Ho3ScO6 (space group R-3, no. 148) was studied in r2SCAN (remark: 4f moments left out), where its net magnetic moment μ equals 0.00 μ_B/atom.
MgHgF4 (space group P2_1/c, no. 14) was studied in r2SCAN+rVV10, where its net magnetic moment μ equals 0.00 μ_B/atom.
NiAs-type chromium(II) selenide was studied in r2SCAN, where its net magnetic moment μ equals 2.00 μ_B/atom.
RbSrBO3 (space group P6_3/mmc, no. 194) was studied in r2SCAN, where its net magnetic moment μ equals 0.00 μ_B/atom.